{"compound": "Cs2NaAsO4", "space_group": "P21/m", "method": "DFT-r2SCAN", "r.m.s. amplitude of vibration of cesium parallel to the a axis at 298 K [angstrom]": 0.145, "root-mean-square displacement of cesium atoms along b at 298 K [angstrom]": 0.139, "r.m.s. amplitude of thermal vibration of Cs along the c-axis at T = 298 K [angstrom]": 0.130, "r.m.s. amplitude of vibration of sodium parallel to the a axis at 298 K [angstrom]": 0.119, "root-mean-square displacement of sodium atoms along b at 298 K [angstrom]": 0.125, "r.m.s. amplitude of thermal vibration of Na along the c-axis at T = 298 K [angstrom]": 0.124}
{"compound": "TaRh2", "space_group": "Pnma", "system": "temp. 600 K", "method": "DFT-r2SCAN", "remark": "metallic, and in good metals electrons carry most of the heat; the lattice part leaves out scattering by electrons, so may be too high", "lattice thermal conductivity [W/m-K]": 2.0, "monoisotopic lattice thermal conductivity [W/m-K]": 2.0, "lattice thermal conductivity at a grain size of 100 nm [W/m-K]": 1.8, "phononic thermal diffusivity [mm²/s]": 0.75, "CV [MJ/(m³ K)]": 2.71, "heat-capacity-weighted phonon–phonon linewidth in per cent of frequency": 2.7}
{"compound": "potassium aurate", "space_group": "Pmmm", "system": "temp. 600 K", "method": "DFT-r2SCAN", "lattice thermal conductivity κL of an individual 100 nm crystallite along the a axis [W/m-K]": 11, "κL along b in a single 100 nm grain [W/m-K]": 0.90, "phonon thermal conductivity in the c direction inside one 100 nm grain [W/m-K]": 1.1}
{"compound": "magnesium dititanate", "space_group": "Cmc21", "method": "DFT-r2SCAN", "pressure derivative of the highest mode frequency [cm-1/GPa]": 4.7, "Grüneisen parameter γi of the highest-wavenumber mode": 1.02, "lowest mode Grüneisen parameter γi, excluding modes below 50 cm-1": -3.9, "elastic bulk modulus [GPa]": 174, "experiment": "MgTi2O5 (karrooite, pseudobrookite type, Cmcm): bulk modulus = 165 GPa (ordered cations, isothermal, K' fixed at 4, high-pressure X-ray diffraction)"}
{"compound": "ordered CdTe0.875Se0.125", "space_group": "F-43m", "system": "temp. 300 K", "method": "r2SCAN+rVV10", "median heat-carrier MFP [nm]": 110, "median group velocity of heat-carrying phonons [km s⁻¹]": 1.6, "τ_median of heat-conducting phonons [ps]": 96}
{"compound": "Ga4B6O15", "space_group": "R3", "method": "DFT-r2SCAN", "NLO coefficient d_powder [pm/V]": 1.05, "maximum SHG coefficient d for parallel pump and harmonic polarizations [pm/V]": 1.30, "Miller's delta [pm/V]": 0.188}
{"compound": "GdRu2B2", "space_group": "Fddd", "method": "DFT-r2SCAN", "1D u_rms(Gd) at 0 K [angstrom]": 0.036, "1D u_rms(Ru) at 0 K [angstrom]": 0.034, "1D u_rms(B) at 0 K [angstrom]": 0.060}
{"compound": "TlIn3S5", "space_group": "C2/m", "system": "temp. 300 K", "method": "DFT-r2SCAN", "lattice thermal conductivity (κl) along [100] [W/m-K]": 0.48, "κph ∥ b [W/m-K]": 1.2, "κph ∥ c [W/m-K]": 0.62}